Simulation summary

## SnSeTe in P3m1, sheet, 2 layers
PBE+D3(BJ) results
cleaving energy: 0.46 J/m^2

## CoCu3Al2 in R-3m, no. 166
PBEsol results
cell parameter a: 3.856 angstrom
c-axis length: 19.99 angstrom

## TiPtSe4 in P-3m1, Ta substituting for Ti, 1 in 4
GFN1-xTB (tight binding) results
remark: doubtful: it relaxed to a cell whose proportions differ from the given one's by over 8%
electronic density of states near the Fermi level (within about 0.4 eV): 0.855 states/eV per atom

## sulvanite Cu3NbS4, neutral vacant niobium site, simulation box of 32 atoms
r2SCAN+rVV10 results
net spin magnetic moment per cell: 1 μ_B
maximum spin magnetic moment on a single atom: 0.124 μ_B